First-principles data

Crystal, Case, Theory, Remark, Result
amorphous In-Ga-Zn oxide (In:Ga:Zn = 3:2:1), "O atom (bonded to 3 In; to 3 In and 1 Zn without the defect; 2.42 Å from the defect) at an O vacancy (charge +2; the missing O was bonded to 4 In; nearest metals In at 2.4 Å, In at 2.6 Å, In at 2.6 Å, In at 2.7 Å and Ga at 3.8 Å)", r2SCAN, "not checked against measurements; a learned potential made the glass; without the cell's charged background, about 0.2 eV higher per unit of positive charge; with the core hole its sign may differ", initial-state O 1s binding-energy shift (relative to its element's mean in the defect-free film) -0.09 eV; initial-state O 1s binding-energy shift (relative to the same atom without the defect) 0.07 eV
clean MgO(100), "F atom (bonded to 4 Mg of the surface) of reacted F2 (split into 2 × F (on Mg)), adsorbate coverage of 0.71 per nm²", r2SCAN on r2SCAN+rVV10 geometries, other products may be lower, "Bader charge of F (ground state) -0.91 e; Bader charge of F (with the core hole, counting its charge) -0.10 e; adsorbate's gain of Bader electrons with the core hole (which overstates the charge transfer) 0.17"
rutile cell of 16 TiO₂ formula units with 2 Ti replaced with Al and 1 O atom removed, "pseudomorphic (101) film on IrO₂, lowest-energy arrangement identified, space group P1, parent rutile axes, single-domain constant-strain response at 0 K", PBEsol, "the same calculation in r2SCAN+rVV10 missed its lab check; the rutile cell can't hold a distortion that may lower it; functionals give different space groups; for one orientation of the dopants; seems to include a switch that may be irreversible; the cell is polar, so this may be a frozen ferroelectric's response; r2SCAN+rVV10 missed a lab check of how strain shifts anatase's soft mode; undoped rutile TiO2 comes out much too soft", "polarization induced by 1 MV/cm (normal to the film, in the softer sense) 26.95 μC/cm²; energy density stored at 1 MV/cm (normal to the film, in the softer sense) 5.27 J/cm³"
SiH3(NMe2) adsorbed on amorphous SiO2 with 4.1 OH per nm², "intact molecule, surface coverage 0.69 nm^-2", rev-vdW-DF2//r2SCAN+rVV10, "the same calculation in r2SCAN+rVV10 missed its lab check; one small patch, and a learned potential made the glass; the surface is metastable, as it has a lower form", adsorption energy (negative if bound) -0.82 eV
interstitial O in amorphous In-Zn oxide (In:Zn = 5:1), "at a site where it rests at charge 0 as a peroxide ion, with O bonded to Zn at 2.05 Å, In at 2.30 Å, In at 2.37 Å, and O bonded to In at 2.12 Å, In at 2.23 Å, In at 2.39 Å", r2SCAN, "a learned potential made the glass; not checked against measurements, and a related check on crystals missed; the RPA puts such levels lower in energy; one site in one model; in a larger cell the conduction band may take its electrons", transition level below conduction band (0/-2) 0.37 eV
Al(hfac)(CH3)2 adsorbed on Ru(0001), hfac: hexafluoroacetylacetonate, rev-vdW-DF2, "some starts fell apart, so it may be short-lived", shortest bond from adsorbate C to surface Ru 2.15 Å; shortest bond from adsorbate H to surface Ru 1.99 Å; shortest bond from adsorbate O to surface Ru 2.13 Å; longest Al-C bond length within the adsorbate 2.02 Å; C-H bond length within the adsorbate 1.14 Å; longest Al-O bond length within the adsorbate 1.85 Å
alpha-antimony telluride, "Zn replacing Sb (Zn_{Sb}), dopant-favourable growth limit, (Δμ_Zn, Δμ_Sb) = (-1.07, -0.33) eV with respect to the elements", r2SCAN+rVV10 with HSE06 band edges + a hydrogenic model with r2SCAN's band mass, an unsure finite-size correction; not checked against measurements, formation energy with Fermi level at valence band top (charge 0) 0.50 eV
monoclinic C₅Nb₆, "structure optimized with r2SCAN, axes chosen so that b > a > c", PBEsol, -, mean Fermi velocity 4.49 ×10⁵ m/s
the reaction SiCl3I* → SiCl2I* + Cl* on Si-terminated hexagonal MoSi2(10-11), -, harmonic transition-state theory on rev-vdW-DF2, this method missed its lab check on barriers; the surface itself rearranges, "log10 of the forward rate constant in s⁻¹ (200 °C) 4.0; log10 of the forward rate constant in s⁻¹ (300 °C) 5.5; log10 of the forward rate constant in s⁻¹ (400 °C) 6.6; log10 of the backward rate constant in s⁻¹ (300 °C, per site at unit coverages) -4.0; log10 of the reaction probability per collision from the gas (300 °C) -6.9"
glassy InGaZnO₄, "In atom (bonded to 6 O at 2.14 to 2.32 Å), pristine structure from quench run 2", r2SCAN, "such values missed their lab check, which had only other elements; a learned potential made the glass", quadrupole coupling C_Q of ¹¹⁵In -78 MHz; field-gradient asymmetry η 0.70
"Ta(NtBu)(NEt2)3 adsorbed on fluorinated monoclinic HfO2(-111), with 18.3 F per nm²", "intact molecule, surface coverage 0.57 nm^-2", r2SCAN+rVV10, "the surface is metastable, as it has a lower form; a bond of the surface opens", shortest bond from adsorbate H to surface Hf 2.25 Å; shortest bond from adsorbate N to surface Hf 2.14 Å; largest change in Ta-N bond length on adsorption 0.267 Å; largest change in C-N bond length on adsorption 0.052 Å; largest change in C-H bond length on adsorption 0.012 Å
"aqueous cleavage of the Si-N bond of SiF-NH at a corner of the cage Si4(NH)6, whose other corners bear H (a cluster model of silicon nitride) by acid hydrolysis with H3O⁺", "explicit solvation by 3 further H2O, 1 mol dm⁻³ etchant, by an associative mechanism", LC-ωPBE-D3(BJ)/SMD//B3LYP-D4, this method missed its lab check, "Gibbs energy of the reactant complex relative to the separated reactants (25 °C) -5.7 kJ/mol; Gibbs energy of the first transition state relative to the separated reactants (Si-O forms, 25 °C) 12.4 kJ/mol; Gibbs energy of the intermediate relative to the separated reactants (adduct, 25 °C) -24.5 kJ/mol; Gibbs energy of the second transition state relative to the separated reactants (Si-N breaks and 3 H transfers, 25 °C) -18.8 kJ/mol; Gibbs energy of the product complex relative to the separated reactants (25 °C) -124.1 kJ/mol"